Simulation summary

Formula & Space group & Case & Method & Remark & Result \\
\hline
θ-Al2O3 & - & Hf_Al–Si_Al pair & HSE & shallow levels aren't counted & highest stable charge 2 e; lowest stable charge -2 e \\
Br1 Ga1 Po1 & P2_1/c, No. 14 & Vac_Po defect & r2SCAN+rVV10 with HSE06 band edges & further charges may be stable & transition level above valence band (+2/0) 0.62 eV; transition level below conduction band (+2/0) 1.58 eV; transition level above valence band (0/-2) 1.74 eV; transition level below conduction band (0/-2) 0.46 eV \\
Al1 As1 Se1 Zn1 & R3m, No. 160 & Al_Zn defect & HSE & - & transition level above valence band (+1/0) 2.40 eV; transition level below conduction band (+1/0) 0.02 eV \\
C & Fd-3m, No. 227 & aluminum–vacancy pair moving on the carbon sublattice, diamond-cubic, charge state -2, unpaired electrons: 1 & HSE & The r2SCAN search in the smaller supercell gave a path whose top lies 0.2 eV above this path's highest saddle in that same cell & migration barrier (in all three dimensions) 7.31 eV; top of the highest hop in which the guest moves 7.31 eV \\
Ni4 Sn2 Sr1 & I4/mcm, No. 140 & dilute Rh dopant & r²SCAN & it replaces Ni; with a chemical potential of 0.0 eV for the replaced atom & heat of solution from its element -0.33 eV \\
In2 O6 Te1 & P321, No. 150 & (11-20) surface, terminated by In over 4 O, from the bulk band edges & r²SCAN & - & ionization potential 6.95 eV \\
tetragonal AgInS2 & - & Vac_In defect & r2SCAN with HSE06 band edges & further charges may be stable & transition level above valence band (-1/-2) 1.24 eV; transition level below conduction band (-1/-2) 0.23 eV; transition level above valence band (-2/-3) 1.38 eV; transition level below conduction band (-2/-3) 0.09 eV \\
double perovskite Ca3TeO6 & - & Vac_O defect, Wyckoff 4e, x = 0.17, y = 0.18, z = 0.45 & HSE & further charges may be stable & transition level above valence band (+2/0) 2.49 eV; transition level below conduction band (+2/0) 2.96 eV \\
Sb3 Sc1 Te6 & R-3m, No. 166 & Sc_i migration, ion charge: 3, path: the easiest & HSE06 on a learned potential's paths & - & migration barrier 0.99 eV \\
N2 O1 Si2 & Cmc2_1, No. 36 & H_i defect, growth conditions giving the lowest defect formation energy & r2SCAN with HSE06 band edges & - & formation energy with Fermi level at valence band top (charge +1) -1.12 eV; formation energy with Fermi level at valence band top (charge 0) 3.14 eV; formation energy with Fermi level at valence band top (charge -1) 6.60 eV \\
In1 Pd1 Sr1 & Pnma, No. 62 & (100) surface, terminated by Sr over In & r²SCAN & - & tensile surface stress averaged over directions 1.0 N/m \\
Hf1 Mn1 O8 Sb2 & Cmmm, No. 65 & (130) surface, terminated by a half-occupied layer of Sb over 2 O & r2SCAN+U & - & surface energy 0.96 J/m2 \\
As1 Hf2 Se6 & C2/m, No. 12 & - & r2SCAN+rVV10 & - & layer thickness between outermost nuclei 3.22 Å; layer spacing in the crystal 6.27 Å; shortest contact between layers 3.69 Å \\
Bi1 La2 O2 & I4/mmm, No. 139 & dilute Cu dopant & r²SCAN & it replaces Bi & heat of solution at saturation 0.65 eV; change of volume -4.1 Å³ per solute atom \\
SrRh0.5Ag1.5Ge2 & I4/mmm, No. 139 & random mixed crystal & r²SCAN & - & formation energy -0.44 eV/atom \\
Ga12 Ni1 Pr2 & P4/nbm, No. 125 & Vac_Ni^0 defect, Ni-rich chemical potentials & r²SCAN & - & formation energy 1.74 eV \\
Fe2Co2Ge & R-3m & (0001) surface, ending in half a plane of Ge over Co & r²SCAN & - & surface energy 2.17 J/m2 \\
N2 Sr1 Zn2 & P-3m1, No. 164 & (0001) surface, terminated by Zn over N & r²SCAN & - & outer atoms move out from slab middle (Zn) -0.07 Å \\
In6 Mo1 O12 & R-3, No. 148 & Mn_In defect & HSE & further charges may be stable & transition level above valence band (+1/0) 1.60 eV; transition level below conduction band (+1/0) 2.07 eV \\
ZrO2 & Pca21 & As on O's site, site 4a at 0.13 0.43 0.36 & r2SCAN with HSE06 band edges & further charges may be stable & transition level above valence band (+3/+1) 2.60 eV; transition level below conduction band (+3/+1) 2.90 eV; transition level above valence band (+1/0) 3.14 eV; transition level below conduction band (+1/0) 2.36 eV; transition level above valence band (0/-1) 3.24 eV; transition level below conduction band (0/-1) 2.26 eV \\
tetragonal spinel LiZnNbO4 & P4_322, No. 95 & (110) surface, terminated by a half-occupied layer of Zn over Li2O2 & r²SCAN & - & tensile surface stress averaged over directions 0.4 N/m \\
Ba1 O4 Te1 & P2_1/c, No. 14 & (100) surface, terminated by O over Ba, from the bulk band edges & r²SCAN & - & ionization potential 5.29 eV \\
4H-GaSe & - & P_Se defect, 2b site (1/3, 2/3, 0.61), under the growth conditions most favorable for the defect & r2SCAN+rVV10 with HSE06 band edges & - & formation energy with Fermi level at valence band top (charge 0) 1.46 eV; formation energy with Fermi level at valence band top (charge -1) 1.55 eV \\
beta-Ga2O3 & - & Li_Ga–Vac_O pair & HSE & - & binding energy (positive if they attract) (Li_Ga(0) + v_O(+2) → Li_Ga–v_O(+2)) 1.16 eV; binding energy (positive if they attract) (Li_Ga(-1) + v_O(+2) → Li_Ga–v_O(+1)) 1.87 eV; binding energy (positive if they attract) (Li_Ga(-2) + v_O(+2) → Li_Ga–v_O(0)) 2.52 eV; binding energy (positive if they attract) (Li_Ga(-2) + v_O(0) → Li_Ga–v_O(-2)) 0.90 eV \\